Calculated properties

compound  system  functional  remark  ΔH_298K for the reaction [eV]
reaction Rh(C2H4)2Cp(g) + 5 (CH3)2NNH2(g) → Rh(s) + 5 CH3NCH2(g) + 2 C2H4(g) + 5 HCN(g) + 15/2 H2(g)  -  CCSD(T) with measured sublimation enthalpies  -  5.47
the reaction Ir(MeCp)(chd)(g) + 3/4 HCHO(g) → Ir(s) + cyclo[C(CH2)CHCHCHCH](g) + C6H6(g) + 3/4 CH4(g) + 3/4 H2O(g)  chd: 1,3-cyclohexadiene  ωB97M(2) with measured sublimation enthalpies  the same calculation in ωB97M-V missed its lab check  0.09
Mo(CH2CHCHCH2)3 (g) + 12 NH3 (g) = Mo (s) + 12 HCN (g) + 21 H2 (g)  -  ωB97M(2) with measured sublimation enthalpies  the same calculation in ωB97M-V missed its lab check  19.28
reaction Ni(CH2CHCH2)2(g) + 2 SiH4(g) → NiSi2(s) + 2 CH3CHCH2(g) + 3 H2(g)  -  ωB97M-V with measured sublimation enthalpies and rev-vdW-DF2's formation energy of the solid  this method missed its lab check  -3.65
reaction Ru(CH2CHCHCH2)(PhEt)(g) → Ru(s) + PhEt(g) + CH2CHCHCH2(g)  PhEt: ethylbenzene  ωB97M(2) with measured sublimation enthalpies  the same calculation in ωB97M-V missed its lab check  -0.17
reaction Co(CO)3(NO)(g) + 2/3 Si3H8(g) → CoSi2(s) + 3 CO(g) + 1/6 H2(g) + NH3(g) + H2O(g)  -  ωB97M-V with measured sublimation enthalpies and rev-vdW-DF2's formation energy of the solid  this method missed its lab check  -5.45
the reaction Ir(C2H4)2Cp(g) + Al(CH3)3(g) → IrAl(s) + CpH(g) + 2 C2H4(g) + 2/3 C2H2(g) + 5/3 CH4(g)  -  ωB97M(2) with measured sublimation enthalpies and rev-vdW-DF2's formation energy of the solid  the same calculation in ωB97M-V missed its lab check  0.03
reaction Mo((CH3)3CN)2(N(CH3)2)2(g) + 2 SiH4(g) → MoSi2(s) + (CH3)3CNH2(g) + CH3C(CH2)CH3(g) + 2 CH3NCH2(g) + 3 H2(g) + NH3(g)  -  ωB97M-V with measured sublimation enthalpies and rev-vdW-DF2's formation energy of the solid  this method missed its lab check  -1.86